{"formula": "Cr_ad on free-standing ML 2H-MoS₂", "xc": "HSE06", "remark": "such sites, shapes and spins missed their lab check", "height of the Cr atom above the sheet's outer atomic plane (charge 0) [Å]": 1.65, "Bader charge of the Cr atom (charge 0) [e]": 0.74}